With r2SCAN+D4, we obtain for B3FN2O (Pnma, orthorhombic) an average volume per atom of 10 Å³ per atom.
With DFT-r2SCAN, we obtain for IK2MgSb (P4/nmm, tetragonal) an average volume per atom of 37 Å³ per atom.